DFT results

| crystal | space group | method | density [g/cm³] | cohesive energy [eV/atom] |
|---|---|---|---|---|
| La10Te9 | R-3m | r2SCAN+rVV10 | 6.41 | 5.12 |